{"compound": "MgNiO2", "space_group": "R-3m", "system": "temperature: 300", "method": "Boltzmann equation in r2SCAN", "remark": "without scattering by spins", "orientation-averaged phonon thermal conductivity at 300 K from r²SCAN Boltzmann transport calculations [W m-1 K-1]": 23.57, "smallest principal value of the lattice thermal conductivity tensor at 300 K from the Boltzmann transport equation with r²SCAN [W m-1 K-1]": 20.79, "κL anisotropy (max/min) at 300 K from the r²SCAN phonon BTE": 1.20}
{"compound": "SbAsTe2Se", "space_group": "R3m", "method": "r2SCAN+rVV10", "theoretical direct band gap [eV]": 0.57}
{"compound": "Li2SiAs2", "space_group": "Fdd2", "method": "r2SCAN meta-GGA", "density [g/cm^3]": 3.29, "decomposition energy ΔEd (compound minus competing phases) [meV per atom]": -9, "cohesive energy per atom [eV atom⁻¹]": 3.25}
{"compound": "Li3NiIr5Zn", "space_group": "Cm", "system": "(40-1) surface, no spin", "method": "DFT (PBEsol)", "γ_surf [J/m²]": 2.00}